Calculated properties

r2SCAN+rVV10 with HSE06 band edges run on hexagonal CdSe, Ti(Cd) center (remark: spin-orbit coupling matters here, and is left out; less sure for a partly filled d or f shell; this method missed its lab check) finished: (2+/+) defect level above the top of the valence band = 0.79 eV, (2+/+) defect level below the bottom of the conduction band = 0.79 eV, (+/0) defect level above the top of the valence band = 1.51 eV, (+/0) defect level below the bottom of the conduction band = 0.08 eV [expt.: CdSe (P63mc): defect level above the valence band = 1.69 eV (for Ti, donor (0/+), substitutional on cation site)]
G₀W₀@r2SCAN + r2SCAN relaxation energies run on beta-Si3N4, As(Si) center (remark: an unsure finite-size correction; the host's gap may be too narrow; not converged with the cell's size; not checked against measurements) finished: (-/3-) defect level above the top of the valence band = 5.38 eV
DD-RSH-CAM run on Pb2ZrTiO6 (R3m), Ru on Ti's site (remark: less sure for a partly filled d or f shell; a charge may not be stable) finished: (3+/2+) defect level above the top of the valence band = 0.13 eV, (3+/2+) defect level below the bottom of the conduction band = 4.25 eV, (2+/+) defect level above the top of the valence band = 0.22 eV, (2+/+) defect level below the bottom of the conduction band = 4.16 eV
DD-RSH-CAM run on Si2ON2 (Cmc21), C(N) center (remark: the carriers may be the host's own; a charge may not be stable; the host's gap may be too wide; this method missed its lab check) finished: (+/0) defect level above the top of the valence band = 1.01 eV, (+/0) defect level below the bottom of the conduction band = 7.10 eV
r2SCAN with HSE06 band edges + a hydrogenic model with r2SCAN's band mass run on zinc-blende BP (F-43m), C on P's site (remark: this method missed its lab check) finished: (0/-) defect level above the top of the valence band = 0.10 eV, (0/-) defect level below the bottom of the conduction band = 1.86 eV
rev-vdW-DF2 run on single Si atom adsorbed on a suspended h-BN monolayer (remark: such values missed their lab check) finished: (2+/+) defect level above the top of the valence band = -1.69 eV, vacuum-aligned ε(+2/+1) = -7.66 eV, (+/0) defect level above the top of the valence band = 0.63 eV, vacuum-aligned ε(+1/0) = -5.34 eV, (0/-) defect level above the top of the valence band = 3.84 eV, vacuum-aligned ε(0/-1) = -2.13 eV
HSE06 run on substitutional Br on the Te site in freestanding 2H-MoTe2 monolayer (remark: such values missed their lab check) finished: (+/0) defect level above the top of the valence band = 0.85 eV, (+/0) defect level below the bottom of the conduction band = 0.72 eV, vacuum-aligned ε(+1/0) = -4.36 eV, (0/-) defect level above the top of the valence band = 1.42 eV, (0/-) defect level below the bottom of the conduction band = 0.15 eV, vacuum-aligned ε(0/-1) = -3.79 eV
dielectric-dependent range-separated hybrid r2SCAN run on hafnium adatom on a free-standing trigonal-prismatic (2H) MoSe2 monolayer (remark: the same atoms are lower as another defect; such values missed their lab check) finished: (+/0) defect level above the top of the valence band = 1.42 eV, (+/0) defect level below the bottom of the conduction band = 1.02 eV, vacuum-aligned ε(+1/0) = -4.57 eV, (0/-) defect level above the top of the valence band = 2.12 eV, (0/-) defect level below the bottom of the conduction band = 0.32 eV, vacuum-aligned ε(0/-1) = -3.87 eV